First-principles data

With HSEsol+SOC, we obtain for the BaCaAg2Zn2 (11-20) surface [P-3m1] (4.7 Å film) (remark: doubtful: it includes the strain energy of another functional's geometry) an E_surf of 0.77 J/m².
With rev-vdW-DF2, we obtain for the (0001) surface of Rh [R-3m] (4.4 Å film) (remark: doubtful: it includes the strain energy of another functional's geometry) an E_surf of 2.35 J/m².
With DFT-PBEsol, we obtain for the Y6CSe5 (0 1 0) surface [C2/m] (5.9 Å film) an E_surf of 0.91 J/m².
Calculations on the ZrCu2Ga (1 1 0) surface [Fm-3m] (6.5 Å film) with HISS (remark: doubtful: it includes the strain energy of another functional's geometry) yield an E_surf of 1.80 J/m².
Calculations on the (110) surface of Si2C [I41/amd] (4.6 Å film) with DFT (r2SCAN) (remark: doubtful: the reference from which the result counts may be unsound) yield an E_surf of 2.29 J/m².
Calculations on the BaCo2Ge2 (1 0 0) surface [I4/mmm] (9.9 Å film) with DFT-PBEsol yield an E_surf of 1.43 J/m².
Calculations on the Sc2SbS (11-20) surface [R3m] (3.7 Å film) with DFT-PBEsol yield an E_surf of 0.91 J/m².
With DFT-PBEsol, we obtain for the Y3AgZn2 (1 0 1) surface [P4/mmm] (13.4 Å film) an E_surf of 1.40 J/m².
Calculations on the Nd2Cu2Cd (1 1 0) surface [Cmmm] (4.0 Å film) with PBEsol+SOC yield an E_surf of 1.14 J/m².
Calculations on the (100) surface of Sc4CNO2 [I4/mmm] (4.5 Å film) with DFT (r2SCAN) yield an E_surf of 1.31 J/m².
With DFT (r2SCAN), we obtain for the TiAlN (1 0 0) surface [I-4m2] (8.3 Å film) an E_surf of 1.12 J/m².
With DFT (r2SCAN), we obtain for the YAuCuSi2 (1 0 0) surface [I-4m2] (8.1 Å film) an E_surf of 1.52 J/m².